DFT results

When brittle cleavage on a (111) plane containing an interstitial helium layer in copper (space group Fm-3m, #225) (He coverage 4.52 atoms nm⁻² or 1 per 4 primitive 1×1 cells, no net cell charge, cleavage through a 2.06 Å interlayer gap) is calculated with RPBE on rescaled r²SCAN geometries (remark: not checked against measurements; the guests' form in the crystal is probably only metastable), the change in the work of rigid separation from the pure host value, per helium atom is -2.21 eV, the ideal cleavage strength (rigid separation, estimated at the opening where the r2SCAN stress peaks) is 5.20 GPa and the relative change in peak traction compared with the pure crystal, estimated at the r2SCAN peak opening is -70.0 %.